DFT results

CaIr2GaSi, (100) film, about 8 Å thick (on the ordered crystal's own axes), with Sr for the outermost Ca by DFT (PBEsol) -> mean nearest-neighbour distance 2.523 Å, vertical distance between the top and bottom atoms 6.517 Å, separation between a replacement atom and the closest atom in the rest of the thin film 3.208 Å
LaZrTe3 (C2/m) by DFT (PBEsol) -> Debye characteristic temperature from elastic data 230.4 K